DFT results

transition-state theory on HSE06-D3(BJ)//r2SCAN+rVV10 run on clean germanium-terminated silicon (001) surface, 2×1, reaction Pb (adatom) + Ge (top layer) → Pb (top layer) + Ge (adatom) (an adatom's exchange into the top layer), 2.36 nm² cell (remark: not checked against measurements; a spin crossing wasn't calculated; a structure isn't fully relaxed; its electronic state is in doubt) finished: log10 of the rate constant of crossing the barrier in s⁻¹ (400 °C) = 2.0, log10 of the rate constant of crossing the barrier in s⁻¹ (600 °C) = 4.6, log10 of the rate constant of crossing the barrier in s⁻¹ (800 °C) = 6.2, log10 of the rate constant of crossing the barrier in s⁻¹ (1000 °C) = 7.3